With TASK, we obtain for the (100) surface plane of TaTiAlO6 in P42nm (9.2 Å film) an electron affinity of 4.63 eV.
Calculations on the (110) surface plane of BaO6Br2 in C2/c (12.3 Å film) with r2SCAN+rVV10 yield an electron affinity of 2.12 eV.